First-principles data

Within AM05, orthorhombic ordered Ti₂Mg₀.₅Cd₀.₅ in Cmmm, No. 65 (remark: doubtful: it includes the strain energy of another functional's geometry) is found to have an energy of mixing from Ti2Mg and Ti2Cd in the I4/mmm structure of -26.99 meV/atom.